Computed values

| compound | case | method | rise of the OH (at 87.02 fs) [Å] | rise of the OH (at 109.52 fs) [Å] | rise of the OH (at 130.52 fs) [Å] | rise of the OH (at 153.02 fs) [Å] | rise of the OH (at 175.52 fs) [Å] | rise of the OH (at 198.02 fs) [Å] |
|---|---|---|---|---|---|---|---|---|
| α-cristobalite SiO2(101) with 2.4 OSiMe3 and 2.4 OH per nm² | recoil ejection of OH from the surface, kick along the outward normal to the group OH as a whole, which has 1 O-Si bond to the surface and whose O lies 4.38 Å below the highest atom, 1.63 nm² cell at 0 K, one trajectory after a recoil of 7.402 eV | r²SCAN molecular dynamics | 3.51 | 4.03 | 4.50 | 5.01 | 5.51 | 6.01 |